Simulation summary

| Crystal | Symmetry | Case | Functional | Result |
|---|---|---|---|---|
| tetragonal AgCuCdSiS₄ | I4̄ | - | the study of doping limits (r2SCAN, against HSE06's band edges) | CBM energy minus n-type Fermi-level pinning energy 0.95 eV; p-type dopability limit above the valence band edge 0.50 eV; lower of the two doping limits, each measured into the gap from its band edge 0.50 eV |
| TlS | R-3m | (10-17) surface | r²SCAN | γ_surf 0.2 J/m^2 |
| CsCl-type GdAl | - | - | r²SCAN | atomic volume 24 Å³/atom |
| monoclinic BaCuSiTe₃ | Pc | - | an optimally tuned hybrid (PBE-based, with a spin-orbit correction) | theoretical difference between the minimum direct gap and the fundamental gap with the optimally tuned hybrid functional 0.12 eV |